Simulation summary

Y3Mg4Au4 (Immm, #71) was studied in DFT (r2SCAN), where its perceptual lightness L* equals 84, its CIE a* equals -3, its b* value equals 3 and its CIELAB chroma equals 4.
Within r2SCAN+rVV10, CsInO (Cmce, #64) is found to have a perceptual lightness L* of 66, a CIE a* of -2, a b* value of 7 and a CIELAB chroma of 7.
HfTa2Si2 (P4/mbm, #127) was studied in DFT (r2SCAN), where its perceptual lightness L* equals 78, its CIE a* equals -1, its b* value equals 5 and its CIELAB chroma equals 5.
Sc6InBi (P4/mmm, #123) was studied in DFT (r2SCAN), where its perceptual lightness L* equals 72, its CIE a* equals 2, its b* value equals 5 and its CIELAB chroma equals 5.
Cr2FeNi9 (P4/mmm, #123) was studied in DFT (r2SCAN), where its perceptual lightness L* equals 84, its CIE a* equals -1, its b* value equals 0.00 and its CIELAB chroma equals 1.
Within DFT (r2SCAN), PtAg3 (C2/m, #12) is found to have a perceptual lightness L* of 81, a CIE a* of 2, a b* value of 4 and a CIELAB chroma of 4.
Zr5Ga3O (P63/mcm) was studied in DFT (r2SCAN), where its perceptual lightness L* equals 75, its CIE a* equals 1, its b* value equals 0.00 and its CIELAB chroma equals 1.
Within DFT (r2SCAN), Ba2CuGa (P21/m, #11) is found to have a perceptual lightness L* of 77, a CIE a* of -1, a b* value of 5 and a CIELAB chroma of 5.